DFT results

## beta-Ga2O3, O monovacancy adjacent to C incorporated on the O sublattice (V_O–C_O), first O site 3-coordinate by Ga, mean 1.91 Å, second O site 4-coordinate by Ga, mean 2.01 Å, spin-only moments 0 μB (charge +2) and 1 μB (charge +1), charge +2 in a higher-lying local minimum
DD-r2SCAN results
remark: one charge is never the lowest (negative U); the host also self-traps holes; such values missed their lab check
classical (Franck-Condon) emission energy for radiative hole capture at charge +1: 1.40 eV
vertical optical ionization energy, hole to the valence band, initial charge state +2: 3.38 eV